Computed values

| compound | symmetry | system | method | remark | result | experimental value |
|---|---|---|---|---|---|---|
| La3Zn2N3 | #139 | - | r²SCAN | - | net moment 0.00 μB/atom | - |
| Sn(NH3)ICl | #2 | - | rev-vdW-DF2 | - | energy of formation -0.58 eV/atom | - |
| SrCa2Co3N3 | #47 | - | HSE | - | calculated band gap 0.70 eV | - |
| Ba4Ca2LaAgHf8O24 | #6 | - | r²SCAN | - | net moment 0.00 μB/atom | - |
| Pt3S2 | #71 | - | r2SCAN+rVV10 | - | density 12.35 g/cm³; energy above competing phases 188 meV/atom; cohesive energy 5.13 eV/atom; states at Fermi level 0.57 per eV per atom | - |
| K2BiVO6 | #19 | - | HSE | - | calculated least direct gap 2.83 eV | - |
| AlCr12Rh7O48 | #146 | - | a learned potential, harmonic, on a structure that the potential relaxed and DFT didn't | - | lowest optical phonon at Γ (negative if imaginary) by a learned potential 53 cm⁻¹; highest phonon at Γ without the LO shift by a learned potential 1039 cm⁻¹; lowest phonon among the waves that double the cell (negative if imaginary) by a learned potential 32 cm⁻¹; most imaginary phonon (negative, or 0 if there is none) by a learned potential 0 cm⁻¹; top of the phonon spectrum by a learned potential 1040 cm⁻¹; mean phonon frequency by a learned potential 430 cm⁻¹ | - |
| YGeSiH4BrF2 (001) | #10 | - | r²SCAN | - | surface energy 0.01 J/m2 | - |
| ordered TaGe0.25Si1.75 | #5 | - | GGA-PBEsol | - | energy of formation -0.50 eV/atom | - |
| CaNiO3 | Cmcm | (112) surface, no spin | r²SCAN | - | surface energy 1.59 J/m2 | - |
| Mg3VO4 | #166 | - | Boltzmann equation in r2SCAN+U | without scattering by spins | ratio of the best direction's lattice thermal conductivity to the worst's at 300 K by the Boltzmann equation in r2SCAN+U 1.53; lattice thermal conductivity in its worst direction at 300 K by the Boltzmann equation in r2SCAN+U 21.35 W/(m K); mean lattice thermal conductivity in r2SCAN+U at 300 K 28.9 W/(m K) | - |
| Y2CS | P63/mmc | (0001) surface | r²SCAN | - | surface energy 1.49 J/m2 | - |
| FeAl4N5 | I-4 | temperature: 300 | r²SCAN | - | share of the heat-carrying phonons' scattering that is by four-phonon collisions at 300 K by the Boltzmann equation in r2SCAN 1.9 %; free path beyond which half of the heat is carried at 300 K by the Boltzmann equation in r2SCAN 306.5 nm | - |
| BeSiN2 | #112 | - | TASK | - | calculated excess of the least direct gap over the band gap in TASK 0.00 eV | - |
| Hf2MoTe2 | #139 | - | r2SCAN, intrinsic part, bands filled at 300 K | - | spin Hall conductivity in r2SCAN -189 ħ/e S/cm; spin Hall conductivity in r2SCAN with the spin along its own flow 113 ħ/e S/cm | - |
| alpha-MgH2 | #136 | - | r²SCAN | - | density 1.45 g/cm³; energy above competing phases -265 meV/atom; cohesive energy 2.39 eV/atom | density 1.44 g/cm³, cohesive energy 2.27 eV per atom |
| V2CrFe | Fm-3m | (211) surface, no spin | GGA-PBEsol | - | work function 4.08 eV | - |
| ScGaAlN3 | #9 | - | r²SCAN | - | bulk modulus 182 GPa | - |
| LiNiGa2 | #225 | - | r2SCAN+rVV10 | - | energy of formation -0.39 eV/atom | - |
| TlAlF4 | #123 | - | rev-vdW-DF2 | - | density 5.94 g/cm³; energy above competing phases 7 meV/atom | density 6.09 g/cm³ (tetragonal) |
| Ac2O3 | #63 | temperature: 300 | r²SCAN | - | lattice thermal conductivity along c at 300 K by the Boltzmann equation in r2SCAN 2.45 W/(m K) | - |
| TlSc3Te5 | C2/m | - | HSE | - | volume 32.8 Å³/atom | - |
| TlPb6BiNiSi6O21 | #2 | - | r²SCAN | the magnetic order is undecided | net moment 0.00 μB/atom | - |
| L12 HfPt3 (211) | - | - | r²SCAN | - | work function 4.81 eV | - |
| Ag2CdP8 | #14 | - | HSE | - | calculated band gap 1.16 eV | - |
| Ta3Bi | #129 | - | r2SCAN+rVV10 | - | net moment 0.00 μB/atom | - |
| ordered CdAs0.5P0.5 | #14 | - | HSE | - | energy of formation -0.11 eV/atom | - |
| AuCu3-type LaSn3 | - | spin-orbit: if heavy | Eliashberg theory (on r2SCAN's linear response, with PBEsol's spin-orbit correction) | - | coherence length without defects in r2SCAN, with any correction for spin-orbit coupling 85 nm; spread of the superconducting gap over the Fermi surface in r2SCAN, with any correction for spin-orbit coupling 24 %; product of λ and the phonons' mean square energy in r2SCAN, with any correction for spin-orbit coupling 89 meV² | - |
| BeSiAs2 | #26 | temperature: 300 | r²SCAN | - | lattice thermal conductivity in its best direction at 300 K by the Boltzmann equation in r2SCAN 137.28 W/(m K); mean lattice thermal conductivity with one isotope of each element at 300 K by the Boltzmann equation in r2SCAN 111.75 W/(m K); share of the heat-carrying phonons' scattering that is by four-phonon collisions at 300 K by the Boltzmann equation in r2SCAN 14.1 %; free path beyond which half of the heat is carried at 300 K by the Boltzmann equation in r2SCAN 277.3 nm; lattice thermal conductivity along a at 300 K by the Boltzmann equation in r2SCAN 137.28 W/(m K); lattice thermal conductivity along b at 300 K by the Boltzmann equation in r2SCAN 94.96 W/(m K) | - |
| SmNiB3C (111) | #121 | spin-paired calculation | r²SCAN | - | surface energy 1.55 J/m2 | - |
| BaZrN2 | P4/nmm | - | HSE | - | net moment 0.00 μB/atom | - |
| NaBa2SrTi2Ta2O12 | #115 | - | G₀W₀@r2SCAN | - | narrowing of the bands at the Fermi level by G0W0 from r2SCAN 9 %; occupied bandwidth by G0W0 from r2SCAN 0.32 eV; quasiparticle weight Z at the Fermi level by G0W0 from r2SCAN 0.55 | - |